Computed values

zinc-blende ZnS, vacancy on the zinc sublattice (V_Zn), q = -2
functional: r2SCAN
avg. Bader charge (4 S sites, 2.2 Å from defect center): -0.89 e
avg. Bader charge (12 Zn sites, 3.7 Å from defect center): 0.93 e